{"compound": "C4Hf2NbTa", "space_group": "C2/m, monoclinic", "system": "neutral vacancy on the carbon sublattice (site 4 of 4), 32-atom cell, chemical potentials of the pure elements", "method": "r2SCAN meta-GGA", "defect formation enthalpy ΔHf [eV]": 1.45}
{"compound": "Mg2N4SiSn", "space_group": "I-4, tetragonal", "system": "neutral vacancy on the silicon sublattice, 32-atom cell, chemical potentials of the pure elements", "method": "PET-OMat-S+D3(BJ) (machine-learned potential)", "defect formation enthalpy ΔHf [eV]": 11.97}
{"compound": "Te5Zr", "system": "neutral vacancy on the tellurium sublattice (next to 1 Te and 2 Zr) in a sheet, 36-site supercell, μ_Zr at the Zr-rich limit", "method": "r2SCAN meta-GGA", "remark": "doubtful: it includes the strain energy of another functional's geometry", "defect formation enthalpy ΔHf [eV]": 0.11}
{"compound": "ordered ZnS0.5Se0.5", "space_group": "P3m1, trigonal", "system": "neutral vacancy on the sulfur sublattice (site 1 of 3), 36-atom cell, chemical potentials of the pure elements", "method": "DFT (PBE)", "defect formation enthalpy ΔHf [eV]": 3.50}
{"compound": "benitoite (BaO9Si3Ti)", "system": "neutral vacancy on the oxygen sublattice (2-fold site), 28-atom cell, chemical potentials of the pure elements", "method": "DFT (PBE)", "remark": "doubtful", "defect formation enthalpy ΔHf [eV]": 5.52}
{"compound": "AlGa4InN6", "space_group": "P3m1, trigonal", "system": "neutral gallium self-interstitial, 36-atom cell, chemical potentials of the pure elements", "method": "DFT (PBE)", "defect formation enthalpy ΔHf [eV]": 5.37}
{"compound": "BiGa3P2", "space_group": "I-4m2, tetragonal", "system": "neutral vacancy on the gallium sublattice (next to 2 Bi and 2 P), 30-atom cell, chemical potentials of the pure elements", "method": "PBEsol+D3(BJ)", "remark": "doubtful: it includes the strain energy of another functional's geometry", "defect formation enthalpy ΔHf [eV]": 1.26}
{"compound": "ordered Ge0.2Si0.8", "space_group": "R-3m, rhombohedral", "system": "neutral vacancy on the silicon sublattice (site 2 of 4), 30-site supercell, μ_Ge at the Ge-rich limit", "method": "DFT (PBE)", "defect formation enthalpy ΔHf [eV]": 3.54}
{"compound": "AlInLuO6Sc", "space_group": "R3, rhombohedral", "system": "neutral antisite indium on the aluminum sublattice, 40-atom cell, chemical potentials of the pure elements", "method": "r2SCAN meta-GGA", "defect formation enthalpy ΔHf [eV]": 4.01}
{"compound": "ordered TiSi0.5Ge0.5", "space_group": "Pmmm, orthorhombic", "system": "neutral vacancy on the titanium sublattice (site 1 of 2), 32-atom cell, chemical potentials of the pure elements", "method": "PET-OMat-S (machine-learned potential)", "defect formation enthalpy ΔHf [eV]": 1.88}
{"compound": "Ge3Si2", "space_group": "R-3m", "system": "neutral Ge-on-Si antisite (next to 4 Ge), 30-atom cell, Ge-rich", "method": "r2SCAN meta-GGA", "remark": "doubtful: it includes the strain energy of another functional's geometry", "defect formation enthalpy ΔHf [eV]": 0.00}
{"compound": "In3GaSe2S2", "space_group": "R3m", "system": "neutral In-on-Ga antisite, under +2.4% of biaxial strain in the (0001) plane (on the ordered crystal's own axes), 32-atom cell, from the pure elements", "method": "rev-vdW-DF2", "defect formation enthalpy ΔHf [eV]": -0.11}
{"compound": "BiSb3Se2Te4", "space_group": "Cm, monoclinic", "system": "neutral vacancy on the antimony sublattice (site 1 of 3), 30-atom cell, chemical potentials of the pure elements", "method": "SevenNet-l3i5+D3(BJ) (machine-learned potential)", "defect formation enthalpy ΔHf [eV]": 1.05}
{"compound": "wurtzite GeC", "space_group": "P63mc", "system": "neutral C vacancy, 48-atom cell, Ge-rich", "method": "PET-OMat-S (machine-learned potential)", "defect formation enthalpy ΔHf [eV]": 2.74}
{"compound": "monoclinic HfO2", "space_group": "P21/c", "system": "neutral O interstitial, 24-atom cell, Hf-rich", "method": "PET-MAD-S 1.6 (machine-learned potential)", "defect formation enthalpy ΔHf [eV]": 7.48}
{"compound": "Al3AsGa3P5", "space_group": "P1, triclinic", "system": "neutral vacancy on the aluminum sublattice (next to 1 As and 3 P), 24-atom cell, chemical potentials of the pure elements", "method": "DFT (PBE)", "defect formation enthalpy ΔHf [eV]": 4.41}